formula  system  functional  remark  result
In2O3 with an amorphous structure  In atom (bonded to 5 O at 2.03 to 2.42 Å), defect-free quenched configuration #6  LAK on r2SCAN geometries  such values missed their lab check, which had only other elements; a learned potential made the glass  QCC C_Q for In-115 133 MHz
the aqueous half-reaction [TiOF4]²⁻ + H2O + H⁺ + e⁻ ⇌ [TiF4(OH)(H2O)]²⁻  -  LC-ωPBE-D3(BJ)/SMD//B3LYP-D4 with no outer waters  the same calculation in ωB97M-V/SMD missed its lab check; the method's mean absolute error on like measurements is 0.44 V  E°_red (vs. SHE) -0.62 V